DFT results

Compound & Symmetry & Method & Result & measured \\
\hline
lanthanum monoiodide & R$\bar{3}$m, rhombohedral & r²SCAN+rVV10 & density 6.66 g/cm³; cohesive energy 4.05 eV/atom; states at Fermi level 0.611 per eV per atom & - \\
Cs2ZnCl4 & Pnma & r2SCAN & density 3.34 g/cm³; energy above competing phases -24 meV/atom; cohesive energy 3.13 eV/atom & density = 3.329 g/cm³ (pycnometry) \\
sodium zinc bromide Na$_{2}$ZnBr$_{4}$ & I$\bar{4}$2m, tetragonal & r2SCAN & electronic permittivity 2.56 & - \\
Sc2RhIr & P4/mmm & r2SCAN & calculated band gap 0.00 eV & - \\
CsHBr$_{2}$ & C2/m, monoclinic & HSE06 & calculated least direct gap 5.55 eV & - \\
strontium lead selenide Sr$_{2}$PbSe$_{3}$ & P4/mmm, tetragonal & r²SCAN+rVV10 & density 5.72 g/cm³; energy above competing phases 0 meV/atom; cohesive energy 4.33 eV/atom & - \\
KCu4S3 & P4/mmm & phonons alone in r²SCAN, at 300 K & mean free path of electrons at 300 K in r2SCAN 3.8 nm & - \\
CsTa3Te3 & P21/m & r²SCAN+rVV10 & magnetic moment 0.00 μB per atom & - \\